First-principles data

We ran rev-vdW-DF2 on CHCHCHCH(CH)O* on Mo(111) and found that its shortest adsorbate-to-substrate C–Mo bond distance is 2.18 Å, its shortest adsorbate-to-substrate H–Mo bond distance is 2.10 Å, its shortest adsorbate-to-substrate O–Mo bond distance is 2.10 Å, its largest C-C bond length inside the adsorbate is 1.54 Å, its adsorbate C–H bond length is 1.17 Å and its adsorbate C–O bond length is 1.46 Å.

When an In atom (bonded to 6 O; 3.43 Å from the defect) at interstitial H (charge -1; as H on metal; nearest metals Zn at 1.7 Å, In at 2.0 Å, In at 2.6 Å, Zn at 3.0 Å and Ga at 3.1 Å) in amorphous multicomponent oxide with In, Ga and Zn cations in a mole ratio of 1:2:1 is calculated with HSE06 on r2SCAN geometries (remark: such values missed their lab check, which had only other elements; a learned potential made the glass; usually not the lowest form at this charge), the ¹¹⁵In NMR quadrupolar coupling parameter C_Q is -283 MHz.